Simulation summary

formula; symmetry; system; functional; remark; result
B33 ZrAl; -; J ⟂ [100] within the (001) surface plane, single crystal, Fuchs-Sondheimer-type diffuse surfaces with p = 0; r2SCAN + a Boltzmann size-effect model; "not checked against measurements; its bulk resistivity comes from a calculation that missed its lab check"; "resistivity at 295 K for a film thickness of 5 nm 68.6 uOhm cm; resistivity at 295 K for a film thickness of 10 nm 59.0 uOhm cm; resistivity at 295 K for a film thickness of 20 nm 54.2 uOhm cm"
SiICH3* dissociation to SiCH3* + I* over the hexagonal MoSi2(10-11) surface with Si termination; -; -; rev-vdW-DF2; this method missed its lab check; reaction barrier measured from the adsorbed reactant 0.29 eV
second intermediate in the aqueous cleavage of the P-O bond of PO(OH)2-OSi(OH)3 (a cluster model of phosphosilicate glass) by HF with H3O⁺; -; "3 further explicit waters, etchant at 1 mol/L, its parts already together, associative path; at this point: adduct"; ωB97M-V/SMD//B3LYP-D4; -; "P(central)–O(leaving) Wiberg index 0.52; q_IAO(central P) 2.25 e; net atomic charge of the leaving O from IAO population analysis -0.99 e; Wiberg bond order of the new P–F bond 0.50"
InCl3 adsorbed on hydroxylated bixbyite In2O3(111) with 3.4 × 10¹⁴ bridging OH per cm²; -; associative (non-dissociative) adsorption at 0.56 nm⁻²; r2SCAN+rVV10; "not checked against measurements; counts from the monomer, though the vapour can be largely dimers"; E_ads (negative for stable adsorption) -2.83 eV
freestanding ZrO2 membrane with (010) faces and 5 cation layers, derived from the centrosymmetric Pbcn polymorph; -; Miller indices referred to a 5.0 × 5.6 × 5.2 Å cell, clean surface; one-shot HSE06 on r2SCAN+rVV10 orbitals and geometries; "this method missed its lab check; the Pbcn crystal isn't quite a minimum; it may have no barrier to the lower form; only metastable; the k-mesh can miss a band edge"; "ionisation energy I from bulk E_v at the face with higher E_vac 5.95 eV; IP (bulk VBM, lower-vacuum-level side) 5.91 eV"
P42/nmc tetragonal Hf0.5Zr0.5O2, Sr on 3.12% of cation sites, compensating O vacancies on 1.56% of O sites; -; epitaxially strained to the (001) plane of the polar phase at -3% biaxial strain, in its own lowest-energy orientation, single Zr16Hf15SrO63 SQS; r2SCAN+rVV10; -; "average effective coordination number of Sr 6.8; mean bond distance of Sr to its bonded neighbours 2.422 angstrom; average effective coordination number of Hf 6.5; mean bond distance of Hf to its bonded neighbours 2.114 angstrom; average effective coordination number of Zr 6.5; mean bond distance of Zr to its bonded neighbours 2.132 angstrom"
gallium(III) arsenide; #216; substitutional Be on the Ga sublattice at an anti-phase boundary on (110), laterally displaced from the ideal structure, net charge -1 e (e > 0); r2SCAN (VASP); -; "Bader charge on Be at the site closest to the fault plane 1.5 e; minimum Be–As separation for the site nearest the fault plane 2.268 angstrom; off-center displacement of Be at the site closest to the fault plane 0.14 angstrom; Bader charge on Be in the bulk-like region far from the fault 1.5 e; minimum Be–As distance far from the fault plane 2.288 angstrom; off-site shift Δr(Be) at a site remote from the fault 0.01 angstrom"
polar orthorhombic (Pca21) Hf0.5Zr0.5O2 with Co on 3.12% of the cation sites and compensating vacancies on 1.56% of the O sites; -; stress-free, one quasi-random Zr16Hf15CoO63 cell, uniform polarization reversal with oxygen crossing the cation planes, through Pbcm; r²SCAN; "the same calculation in r2SCAN+rVV10 missed its lab check; real films switch at far lower fields"; "intrinsic coercive field from the maximum slope of the switching path, forward 16.1 MV/cm; intrinsic switching field from the maximum slope of the energy path, backward 16.2 MV/cm"
biaxially strained (+1.5%) clean Si(001)-(2×1); -; reaction S (adatom) + Si (top layer) → S (top layer) + Si (adatom) (incorporation of an adatom), 2.44 nm² surface cell; r2SCAN+rVV10; -; "⟨r⟩ of the S–host bonds with S in the adatom position 2.17 angstrom; average bond length between S in the topmost layer and the host atoms 2.36 angstrom"
oxidative addition Rh(CH2CHCH2)(CO)2(g) + NH3(g) → RhH(CH2CHCH2)(NH2)(CO)2(g); -; -; transition-state theory with Eckart tunneling on ωB97M-V//ωB97X-D3(BJ); "this method missed its lab check on rates; may be far slower at low pressure"; "log10 of the per-collision reaction probability at 100 °C in the high-pressure limit -28.6; log10 of the per-collision reaction probability at 200 °C in the high-pressure limit -23.5; log10 of the per-collision reaction probability at 300 °C in the high-pressure limit -20.1; log10 of the per-collision reaction probability at 400 °C in the high-pressure limit -17.7"
a single Ru adatom on Ru(0001) with Ni in a quarter of its top layer; -; -; RPBE; "the same calculation in r2SCAN+rVV10 missed its lab check on metal adatoms; the added element's arrangement is assumed"; adatom adsorption energy E_ads (gas-phase atom as zero, negative if bound) -4.950 eV
exchange reaction SiH2Cl2(g) + Zn(C2H5)2(g) → SiH2ClCH2CH3(g) + Zn(C2H5)Cl(g); -; -; PW6B95-D3(BJ)//ωB97X-D3(BJ); not checked against measurements; activation enthalpy at 298 K relative to the separated reactants on the singlet surface 67.2 kJ mol⁻¹